hafnon (HfSiO4), vanadium atom occupying a Hf lattice site, charge 0, spin 1/2, about D2d symmetry, nucleus: Si with 4 O at 1.63 Å, 2.94 Å from the atom with the most spin, mean of 2 alike
functional: r2SCAN on HSE06 geometries
Voronoi spin population of the atom: 0.000 electrons

beta-Si3N4, B atom occupying a Si lattice site adjacent to a Hf atom occupying a Si lattice site (B_Si–Hf_Si), charge 0, spin 1/2, about Cs symmetry, nucleus: Si with 4 N at 1.73 to 1.75 Å, 3.31 Å from the atom with the most spin, mean of 2 alike
functional: PBEsol on HSE06 geometries
Voronoi spin population of the atom: 0.001 electrons

baddeleyite-type HfO2, Ag in an interstitial position (Ag_i), charge +2, spin 1/2, about Ci symmetry, nucleus: Hf with 7 O at 2.03 to 2.25 Å and 1 Ag at 2.59 Å, 2.59 Å from the atom with the most spin, mean of 2 alike
functional: DD-PBE0 on HSE06 geometries
Voronoi spin population of the atom: -0.008 electrons

quartz (SiO2) (#154), Re atom occupying a Si lattice site (Re_Si), charge +1, spin 1, about C2 symmetry, nucleus: Re with 4 O at 1.82 to 1.83 Å, part of the defect and with the most spin
functional: HSE06
Voronoi spin population of the atom: 1.361 electrons
site-projected net spin of s character (PAW sphere): 0.013 electrons
p-orbital spin population in the atom's PAW sphere: -0.003 electrons
d-projected spin magnetization within the atom's PAW sphere: 1.407 electrons

cubic InP (#216), O atom occupying a P lattice site adjacent to H in an interstitial position (O_P–H_i), charge +1, spin 1/2, about C3v symmetry, nucleus: In with 1 O at 2.39 Å, 3 P at 2.52 to 2.55 Å and 1 H at 2.70 Å, 2.7 Å from the atom with the most spin, mean of 3 alike
functional: HSE06
remark: this charge is never the stable one
Voronoi spin population of the atom: 0.021 electrons
site-projected net spin of s character (PAW sphere): 0.002 electrons
p-orbital spin population in the atom's PAW sphere: 0.018 electrons

α-quartz GeO2 (#152), F atom occupying an O lattice site adjacent to a Hf atom occupying a Ge lattice site (F_O–Hf_Ge), charge 0, spin 1/2, about C1 symmetry, nucleus: Ge with 3 O at 1.75 to 1.77 Å, with the most spin
functional: PBEsol on HSE06 geometries
remark: this charge is never the stable one
Voronoi spin population of the atom: 0.408 electrons

cubic diamond (C), substitutional Au (Au_C), charge -1, spin 1, about C3v symmetry, nucleus: C with 4 C at 1.48 to 1.57 Å, 2.55 Å from the atom with the most spin, mean of 3 alike
functional: r2SCAN on HSE06 geometries
Voronoi spin population of the atom: 0.015 electrons

wurtzite AlN, Co atom occupying an Al lattice site (Co_Al), charge -2, spin 1, about C1 symmetry, nucleus: Co with 4 N at 2.06 to 2.14 Å, part of the defect and with the most spin
functional: DD-PBE0 on HSE06 geometries
Voronoi spin population of the atom: 1.938 electrons